First-principles data

According to r²SCAN, a Si dangling bond (backed by three O) with B in place of the Si near the interface of nitrided SiO2 on Si(001) (5.9 Å from interface 1 on the amorphous SiO2 side) (remark: one site in one model; shallow levels aren't counted) has a stable charge state throughout the Si band gap of 0.00 e. At the r²SCAN level, a Si dangling bond (backed by two Si and one O) with Al in place of the Si near the interface of HfO2/SiO2 on Si(001) (0.5 Å into the Si from interface 4, the lower (001) face of Si against SiO2) (remark: one site in one model; shallow levels aren't counted) shows a stable charge state throughout the Si band gap of 0.00 e. At the HSE level, B replacing one Si atom near the interface of the Si3N4/Si(001) stack after H addition (located in Si, interface 1 at a distance of 9.3 Å) (remark: one site in one model; shallow levels aren't counted) shows a stable charge state throughout the Si band gap of 0.00 e. At the r²SCAN level, interstitial O near the interface of Hf0.5Zr0.5O2/SiO2 on Si(001) (2.8 Å into the amorphous Hf0.5Zr0.5O2 from interface 2, the first interface of SiO2 with Hf0.5Zr0.5O2, bonded to 2 Hf + 1 Zr at charge -2) (remark: one site in one model; shallow levels aren't counted; the defect moves or rebonds away from this site) shows a stable charge state throughout the Si band gap of -2 e.